With DFT-r2SCAN, we obtain for GeSn4C in Cm (at 3 GPa) a wavenumber of the lowest-lying optical phonon at the Brillouin zone centre (negative if imaginary) of 30.84 1/cm.

With HSEsol, we obtain for YPd2Sn in Fm-3m a wavenumber of the lowest-lying optical phonon at the Brillouin zone centre (negative if imaginary) of 58.43 1/cm.

With DFT-PBEsol, we obtain for the gold aluminum sulfide AuAlS₂ in No. 166 a wavenumber of the lowest-lying optical phonon at the Brillouin zone centre (negative if imaginary) of 88.24 1/cm, an orientationally averaged electronic relative permittivity εr,∞ of 8.133, an average lattice thermal conductivity at 300 K of 13.05 W/m·K, a 300 K lattice thermal conductivity (LTC) transverse to the c axis of 10.20 W/m·K, a lattice thermal conductivity in the c direction at 300 K of 18.73 W/m·K and a mean κ_lat of the monoisotopic crystal at T = 300 K of 13.09 W/m·K.

Calculations on Al₂Cu₂S₃Te in No. 5 (+2.25% (100) biaxial strain) with DFT-PBEsol yield a wavenumber of the lowest-lying optical phonon at the Brillouin zone centre (negative if imaginary) of 68.86 1/cm.

Calculations on Co₂NiAl intermetallic in No. 123 (uniaxially strained by -1% along [110]) with DFT-PBEsol yield a wavenumber of the lowest-lying optical phonon at the Brillouin zone centre (negative if imaginary) of 190.5 1/cm.

With DFT-PBEsol, we obtain for stannite CdCu₂SiTe₄ (-3% [100] uniaxial strain, lateral dimensions fixed) a wavenumber of the lowest-lying optical phonon at the Brillouin zone centre (negative if imaginary) of 36.77 1/cm.

With DFT-PBEsol, we obtain for InAuSb2 in Pmm2 (on the lattice of InGaSb2) (remark: doubtful: the cells may differ in a second way, such as a distortion that only some of them made, so their differences needn't come from the stated change) a wavenumber of the lowest-lying optical phonon at the Brillouin zone centre (negative if imaginary) of 35.16 1/cm.

With DFT-r2SCAN, we obtain for Ge₂CN₄ in No. 41 a wavenumber of the lowest-lying optical phonon at the Brillouin zone centre (negative if imaginary) of 66.88 1/cm, an orientationally averaged electronic relative permittivity εr,∞ of 3.670 and an isotropically averaged refractive index n(λ → ∞) of 1.916.

Calculations on Hf₄CoAl intermetallic in No. 97 with DFT-PBEsol yield a wavenumber of the lowest-lying optical phonon at the Brillouin zone centre (negative if imaginary) of -47.77 1/cm.

Calculations on GeSi₆C in No. 156 (+1.5% (0001) biaxial strain) with PET-MAD-S 1.6 (machine-learned potential) yield a wavenumber of the lowest-lying optical phonon at the Brillouin zone centre (negative if imaginary) of 84.13 1/cm.

With DFT-r2SCAN, we obtain for Mg₄S₂SeTe in No. 121 a wavenumber of the lowest-lying optical phonon at the Brillouin zone centre (negative if imaginary) of 93.44 1/cm.

Calculations on Ti₄NiPd intermetallic in No. 65 with DFT-HSE06 yield a wavenumber of the lowest-lying optical phonon at the Brillouin zone centre (negative if imaginary) of 90.19 1/cm.

With PET-MAD-S 1.6 (machine-learned potential), we obtain for the magnesium cadmium zinc oxide MgCd₂Zn₃O₆ in No. 156 a wavenumber of the lowest-lying optical phonon at the Brillouin zone centre (negative if imaginary) of 30.89 1/cm, an average lattice thermal conductivity at 300 K of 11.57 W/m·K, a 300 K lattice thermal conductivity (LTC) transverse to the c axis of 14.89 W/m·K, a lattice thermal conductivity in the c direction at 300 K of 4.919 W/m·K and a mean κ_lat of the monoisotopic crystal at T = 300 K of 12.24 W/m·K.

With PET-MAD-S 1.6 (machine-learned potential), we obtain for HgCd₂Se₂Te in No. 156 a wavenumber of the lowest-lying optical phonon at the Brillouin zone centre (negative if imaginary) of 23.47 1/cm, an average lattice thermal conductivity at 300 K of 1.111 W/m·K, a 300 K lattice thermal conductivity (LTC) transverse to the c axis of 1.247 W/m·K, a lattice thermal conductivity in the c direction at 300 K of 0.840 W/m·K and a mean κ_lat of the monoisotopic crystal at T = 300 K of 1.117 W/m·K.

With r²SCAN+D3(BJ), we obtain for the calcium technetium oxide CaTc₂O₈ in No. 164 a wavenumber of the lowest-lying optical phonon at the Brillouin zone centre (negative if imaginary) of 66.14 1/cm.

With PET-OMAD-S (machine-learned potential), we obtain for zinc telluride in No. 181 a wavenumber of the lowest-lying optical phonon at the Brillouin zone centre (negative if imaginary) of 47.63 1/cm.